DFT results

compound	space group	method	result
TaNbC	Pnma	r²SCAN	ε″ (interband, 3 eV) 16; ε″ (interband, 5 eV) 12
AlAg5Mg6	Immm, no. 71	r²SCAN	Ag 4d electron count per atom (filled states) 9.9; band center ε_4d − E_F of occupied Ag states -5.48 eV; Al 3p electron count per atom (filled states) 3.5; band center ε_3p − E_F of occupied Al states -2.76 eV
Ga2In2Au3	C2/m, no. 12	r²SCAN	L* (CIELAB colour) 88; a* value 0.00; CIELAB b* (+ yellow, − blue) -1; CIELAB chroma C* 1
NpLi6RbO6	R-3m, no. 166	r²SCAN	in-plane electron effective mass m*_ab 20 m_e; electron effective mass along [001] 33 m_e
CoNiMg6O8	P4/mmm, no. 123	r²SCAN+U	hydrostatic pressure coefficient of the energy gap -6.3 meV/GPa; theoretical derivative of the band gap with respect to ln V 1.10 eV; log-log slope of magnetic moment versus volume 0.10; B 176 GPa
LaTlSiS4	P2_1, no. 4	r²SCAN+rVV10	CBM effective mass 1.00 m_e
GaIn3La2	Fmmm, no. 69	r²SCAN	V_zz(Ga) 0.43 ×10²¹ V/m²; EFG asymmetry parameter η at the Ga site 0.06; modulus of the gallium nuclear quadrupole coupling e²Qq/h 1.77 MHz; highest Ga NQR frequency 0.885 MHz
ZnBaAs2	I4/mmm, no. 139	r²SCAN+rVV10	ε″ (interband, 3 eV) 6.8; ε″ (interband, 5 eV) 12
scrutinyite-type tin dioxide	-	r²SCAN	Bader volume averaged over Sn sites 9.9 Å^3; Bader volume averaged over O sites 12.9 Å^3
C28H18N4O8Zn2	P-1	r²SCAN+rVV10	volume per atom 10.1 Å3/atom
Cu2Pd3Mg2	C2/m, no. 12	r²SCAN	absorptive part ε_2 of the interband dielectric function averaged from 800 to 2500 nm 20
Na2MgFeF7	Imma	r²SCAN+U	electron density-of-states effective mass 38 m_e; CB effective density of states at 300 K 5.9e+21 per cm³; separation between the lowest conduction band and the next one of the same spin 0.08 eV; effective hole mass for density of states calculations 37 m_e; effective density of states at the valence band edge at 300 K 5.6e+21 per cm³; ΔE to next VB (same spin) 0.00 eV
UPaCoS4	P-1, no. 2	r²SCAN	convex hull distance ΔE_hull 88 meV/atom; cohesive energy 5.59 eV per atom; crystal density 7.30 g cm⁻³; heat of formation with spin-orbit effects included -1.530 eV per atom
Ti3ScN4	Cmmm, no. 65	r²SCAN	L* (CIELAB colour) 72; a* value 21; CIELAB b* (+ yellow, − blue) 48; CIELAB chroma C* 52
Sn2SiF8	C2/m	r²SCAN+rVV10	Bader partial charge averaged over Sn sites 1.67 e; Bader partial charge averaged over Si sites 3.42 e; Bader partial charge averaged over F sites -0.84 e
NiLaSrO4	I4mm, no. 107	HSE	theoretical E_gap 0.00 eV
PtZnF6	R-3, no. 148	r²SCAN	elastic modulus c15 -0.1 GPa
Cu3NaTe2	R-3m, no. 166	r²SCAN	in-plane electron effective mass m*_ab 0.13 m_e; electron effective mass along [001] 0.12 m_e
Co2HfY2	Immm, no. 71	r²SCAN	magnitude of the Co spin magnetic moment with spin-orbit coupling 0.82 μB
VNpRbO6	C2, no. 5	r²SCAN	shortest V–O distance 1.70 Å; shortest Np–O distance 1.78 Å; shortest Rb–O distance 2.92 Å
NiZnNa2F6	P2_1/c, no. 14	r²SCAN+U	E_form -2.69 eV per atom
PdCoCl4	C2/c, no. 15	r²SCAN+U+rVV10	effective hole mass for density of states calculations 10 m_e; effective density of states at the valence band edge at 300 K 8.1e+20 per cm³; ΔE to next VB (same spin) 0.02 eV
URbI2Br8	P-1, no. 2	r²SCAN+rVV10	valence-band hole effective mass at an angle of 12° to a 5.0 m_e; effective mass of holes at 21° to the ac-plane normal 8.0 m_e; hole effective mass at 10° from the c* axis 31 m_e
In2Pd4La3	C2/m, no. 12	r²SCAN	volume per atom 23.9 Å3/atom